Simulation summary

Li2Be2SiS5 (C2, monoclinic), temperature: 300; Boltzmann equation in PET-MAD, on a structure that the potential relaxed and DFT didn't; wave-like tunneling fraction of κL at room temperature from the Boltzmann transport equation with a machine learning potential: 0.92 %; 4ph share of the total scattering rate of heat-carrying phonons at room temperature (phonon BTE with an ML potential): 8.2 %; thermal-conductivity-weighted median phonon mean free path at room temperature from the BTE with a machine-learning interatomic potential: 99.6 nm; lattice thermal conductivity along the a axis at room temperature from the Boltzmann transport equation with a machine learning interatomic potential: 17.22 W/(m·K); κph,b (300 K, MLIP + BTE): 14.30 W/(m·K); c-axis lattice thermal conductivity at room temperature from the Boltzmann transport equation with a machine-learned potential: 14.75 W/(m·K)
delafossite CuScO2 (R-3m, rhombohedral), temperature: 300; Boltzmann equation in PET-MAD, on a structure that the potential relaxed and DFT didn't; wave-like tunneling fraction of κL at room temperature from the Boltzmann transport equation with a machine learning potential: 0.68 %; 4ph share of the total scattering rate of heat-carrying phonons at room temperature (phonon BTE with an ML potential): 12.9 %; thermal-conductivity-weighted median phonon mean free path at room temperature from the BTE with a machine-learning interatomic potential: 83.9 nm; lattice thermal conductivity along the a axis at room temperature from the Boltzmann transport equation with a machine learning interatomic potential: 18.90 W/(m·K); κph,b (300 K, MLIP + BTE): 18.90 W/(m·K); c-axis lattice thermal conductivity at room temperature from the Boltzmann transport equation with a machine-learned potential: 36.19 W/(m·K)
NaTi2Pd3Bi3 (Cc), temperature: 300; Boltzmann equation in PET-MAD, on a structure that the potential relaxed and DFT didn't; wave-like tunneling fraction of κL at room temperature from the Boltzmann transport equation with a machine learning potential: 4.00 %; 4ph share of the total scattering rate of heat-carrying phonons at room temperature (phonon BTE with an ML potential): 9.0 %; thermal-conductivity-weighted median phonon mean free path at room temperature from the BTE with a machine-learning interatomic potential: 65.3 nm; lattice thermal conductivity along the a axis at room temperature from the Boltzmann transport equation with a machine learning interatomic potential: 2.75 W/(m·K); κph,b (300 K, MLIP + BTE): 2.75 W/(m·K); c-axis lattice thermal conductivity at room temperature from the Boltzmann transport equation with a machine-learned potential: 3.16 W/(m·K)
MgCd2V2O8 (P21/c, monoclinic), temperature: 300; Boltzmann equation in PET-MAD, on a structure that the potential relaxed and DFT didn't; wave-like tunneling fraction of κL at room temperature from the Boltzmann transport equation with a machine learning potential: 52.50 %; 4ph share of the total scattering rate of heat-carrying phonons at room temperature (phonon BTE with an ML potential): 13.8 %; thermal-conductivity-weighted median phonon mean free path at room temperature from the BTE with a machine-learning interatomic potential: 3.1 nm; lattice thermal conductivity along the a axis at room temperature from the Boltzmann transport equation with a machine learning interatomic potential: 1.05 W/(m·K); κph,b (300 K, MLIP + BTE): 1.15 W/(m·K); c-axis lattice thermal conductivity at room temperature from the Boltzmann transport equation with a machine-learned potential: 1.25 W/(m·K)
FeGa2Al (P-421m, tetragonal), temperature: 300; Boltzmann equation in PET-MAD, on a structure that the potential relaxed and DFT didn't; wave-like tunneling fraction of κL at room temperature from the Boltzmann transport equation with a machine learning potential: 5.23 %; 4ph share of the total scattering rate of heat-carrying phonons at room temperature (phonon BTE with an ML potential): 5.4 %; thermal-conductivity-weighted median phonon mean free path at room temperature from the BTE with a machine-learning interatomic potential: 51.4 nm; lattice thermal conductivity along the a axis at room temperature from the Boltzmann transport equation with a machine learning interatomic potential: 4.71 W/(m·K); κph,b (300 K, MLIP + BTE): 4.71 W/(m·K); c-axis lattice thermal conductivity at room temperature from the Boltzmann transport equation with a machine-learned potential: 3.85 W/(m·K)
YZr2Ni3InBi2 (Imm2, orthorhombic), temperature: 300; Boltzmann equation in PET-MAD, on a structure that the potential relaxed and DFT didn't; wave-like tunneling fraction of κL at room temperature from the Boltzmann transport equation with a machine learning potential: 3.00 %; 4ph share of the total scattering rate of heat-carrying phonons at room temperature (phonon BTE with an ML potential): 3.0 %; thermal-conductivity-weighted median phonon mean free path at room temperature from the BTE with a machine-learning interatomic potential: 37.8 nm; lattice thermal conductivity along the a axis at room temperature from the Boltzmann transport equation with a machine learning interatomic potential: 5.59 W/(m·K); κph,b (300 K, MLIP + BTE): 4.45 W/(m·K); c-axis lattice thermal conductivity at room temperature from the Boltzmann transport equation with a machine-learned potential: 5.95 W/(m·K)
MgGa2GeN4 (I-42m, tetragonal), temperature: 300; Boltzmann equation in PET-MAD, on a structure that the potential relaxed and DFT didn't; wave-like tunneling fraction of κL at room temperature from the Boltzmann transport equation with a machine learning potential: 0.25 %; 4ph share of the total scattering rate of heat-carrying phonons at room temperature (phonon BTE with an ML potential): 2.0 %; thermal-conductivity-weighted median phonon mean free path at room temperature from the BTE with a machine-learning interatomic potential: 313.2 nm; lattice thermal conductivity along the a axis at room temperature from the Boltzmann transport equation with a machine learning interatomic potential: 87.41 W/(m·K); κph,b (300 K, MLIP + BTE): 87.41 W/(m·K); c-axis lattice thermal conductivity at room temperature from the Boltzmann transport equation with a machine-learned potential: 85.64 W/(m·K)
BaSc2Te4 (P2/m, monoclinic), temperature: 300; Boltzmann equation in PET-MAD, on a structure that the potential relaxed and DFT didn't; wave-like tunneling fraction of κL at room temperature from the Boltzmann transport equation with a machine learning potential: 4.00 %; 4ph share of the total scattering rate of heat-carrying phonons at room temperature (phonon BTE with an ML potential): 6.0 %; thermal-conductivity-weighted median phonon mean free path at room temperature from the BTE with a machine-learning interatomic potential: 18.0 nm; lattice thermal conductivity along the a axis at room temperature from the Boltzmann transport equation with a machine learning interatomic potential: 2.29 W/(m·K); κph,b (300 K, MLIP + BTE): 2.76 W/(m·K); c-axis lattice thermal conductivity at room temperature from the Boltzmann transport equation with a machine-learned potential: 1.59 W/(m·K)
TmPO4 (I41/amd, tetragonal), temperature: 300; Boltzmann equation in PET-OMat, on a structure that the potential relaxed and DFT didn't; wave-like tunneling fraction of κL at room temperature from the Boltzmann transport equation with a machine learning potential: 2.02 %; 4ph share of the total scattering rate of heat-carrying phonons at room temperature (phonon BTE with an ML potential): 5.3 %; thermal-conductivity-weighted median phonon mean free path at room temperature from the BTE with a machine-learning interatomic potential: 63.1 nm; lattice thermal conductivity along the a axis at room temperature from the Boltzmann transport equation with a machine learning interatomic potential: 10.34 W/(m·K); κph,b (300 K, MLIP + BTE): 10.34 W/(m·K); c-axis lattice thermal conductivity at room temperature from the Boltzmann transport equation with a machine-learned potential: 17.16 W/(m·K)
NiPdS2 (P42/m, tetragonal), temperature: 300; Boltzmann equation in PET-MAD, on a structure that the potential relaxed and DFT didn't; wave-like tunneling fraction of κL at room temperature from the Boltzmann transport equation with a machine learning potential: 0.58 %; 4ph share of the total scattering rate of heat-carrying phonons at room temperature (phonon BTE with an ML potential): 7.7 %; thermal-conductivity-weighted median phonon mean free path at room temperature from the BTE with a machine-learning interatomic potential: 183.0 nm; lattice thermal conductivity along the a axis at room temperature from the Boltzmann transport equation with a machine learning interatomic potential: 27.17 W/(m·K); κph,b (300 K, MLIP + BTE): 27.17 W/(m·K); c-axis lattice thermal conductivity at room temperature from the Boltzmann transport equation with a machine-learned potential: 27.73 W/(m·K)
MgSiN2 (Pna21, orthorhombic), temperature: 300; Boltzmann equation in PET-MAD, on a structure that the potential relaxed and DFT didn't; wave-like tunneling fraction of κL at room temperature from the Boltzmann transport equation with a machine learning potential: 0.67 %; 4ph share of the total scattering rate of heat-carrying phonons at room temperature (phonon BTE with an ML potential): 2.2 %; thermal-conductivity-weighted median phonon mean free path at room temperature from the BTE with a machine-learning interatomic potential: 180.1 nm; lattice thermal conductivity along the a axis at room temperature from the Boltzmann transport equation with a machine learning interatomic potential: 47.48 W/(m·K); κph,b (300 K, MLIP + BTE): 51.30 W/(m·K); c-axis lattice thermal conductivity at room temperature from the Boltzmann transport equation with a machine-learned potential: 51.55 W/(m·K)
SrCu2O4 (Fmmm), temperature: 300; Boltzmann equation in PET-MAD, on a structure that the potential relaxed and DFT didn't; wave-like tunneling fraction of κL at room temperature from the Boltzmann transport equation with a machine learning potential: 2.00 %; 4ph share of the total scattering rate of heat-carrying phonons at room temperature (phonon BTE with an ML potential): 11.0 %; thermal-conductivity-weighted median phonon mean free path at room temperature from the BTE with a machine-learning interatomic potential: 22.2 nm; lattice thermal conductivity along the a axis at room temperature from the Boltzmann transport equation with a machine learning interatomic potential: 4.62 W/(m·K); κph,b (300 K, MLIP + BTE): 4.90 W/(m·K); c-axis lattice thermal conductivity at room temperature from the Boltzmann transport equation with a machine-learned potential: 32.34 W/(m·K)
AuIrS2 (R-3m, rhombohedral), temperature: 300; Boltzmann equation in PET-MAD, on a structure that the potential relaxed and DFT didn't; wave-like tunneling fraction of κL at room temperature from the Boltzmann transport equation with a machine learning potential: 0.00 %; 4ph share of the total scattering rate of heat-carrying phonons at room temperature (phonon BTE with an ML potential): 16.0 %; thermal-conductivity-weighted median phonon mean free path at room temperature from the BTE with a machine-learning interatomic potential: 119.4 nm; lattice thermal conductivity along the a axis at room temperature from the Boltzmann transport equation with a machine learning interatomic potential: 30.87 W/(m·K); κph,b (300 K, MLIP + BTE): 30.87 W/(m·K); c-axis lattice thermal conductivity at room temperature from the Boltzmann transport equation with a machine-learned potential: 37.41 W/(m·K)
MgW6O12 (R-3), temperature: 300, grain: 50; Boltzmann equation in PET-MAD, on a structure that the potential relaxed and DFT didn't; wave-like tunneling fraction of κL at room temperature from the Boltzmann transport equation with a machine learning potential: 2.68 %; 4ph share of the total scattering rate of heat-carrying phonons at room temperature (phonon BTE with an ML potential): 2.5 %; thermal-conductivity-weighted median phonon mean free path at room temperature from the BTE with a machine-learning interatomic potential: 150.9 nm; lattice thermal conductivity along the a axis at room temperature from the Boltzmann transport equation with a machine learning interatomic potential: 14.92 W/(m·K); κph,b (300 K, MLIP + BTE): 14.92 W/(m·K); c-axis lattice thermal conductivity at room temperature from the Boltzmann transport equation with a machine-learned potential: 13.66 W/(m·K)
Mg4Zr13O30 (P-1), temperature: 300; Boltzmann equation in PET-MAD, on a structure that the potential relaxed and DFT didn't; wave-like tunneling fraction of κL at room temperature from the Boltzmann transport equation with a machine learning potential: 59.51 %; 4ph share of the total scattering rate of heat-carrying phonons at room temperature (phonon BTE with an ML potential): 7.2 %; thermal-conductivity-weighted median phonon mean free path at room temperature from the BTE with a machine-learning interatomic potential: 3.6 nm; lattice thermal conductivity along the a axis at room temperature from the Boltzmann transport equation with a machine learning interatomic potential: 1.75 W/(m·K); κph,b (300 K, MLIP + BTE): 1.79 W/(m·K); c-axis lattice thermal conductivity at room temperature from the Boltzmann transport equation with a machine-learned potential: 1.63 W/(m·K)
BeGaB (F-43m, cubic), temperature: 300; Boltzmann equation in PET-MAD, on a structure that the potential relaxed and DFT didn't; wave-like tunneling fraction of κL at room temperature from the Boltzmann transport equation with a machine learning potential: 1.05 %; 4ph share of the total scattering rate of heat-carrying phonons at room temperature (phonon BTE with an ML potential): 9.7 %; thermal-conductivity-weighted median phonon mean free path at room temperature from the BTE with a machine-learning interatomic potential: 47.6 nm; lattice thermal conductivity along the a axis at room temperature from the Boltzmann transport equation with a machine learning interatomic potential: 19.51 W/(m·K); κph,b (300 K, MLIP + BTE): 19.51 W/(m·K); c-axis lattice thermal conductivity at room temperature from the Boltzmann transport equation with a machine-learned potential: 19.51 W/(m·K)